Calculated properties

At the r2SCAN level, a Zn atom (bonded to 4 O; 2.45 Å from the defect) at an O vacancy holding one H (charge -1; as H on metal; the missing O was bonded to 2 In and 1 Zn; nearest metals In at 2.1 Å, In at 2.1 Å, Zn at 2.2 Å, Zn at 2.7 Å and Zn at 3.6 Å) in amorphous InGaZnO4 of low density (4.75 g/cm³) (remark: such values missed their lab check; a learned potential made the glass; metals trap two of the electrons, and in HSE06 such forms are almost never as stable as charge +1) shows a quadrupole coupling C_Q of ⁶⁷Zn of 30.0 MHz and a field-gradient asymmetry η of 0.55.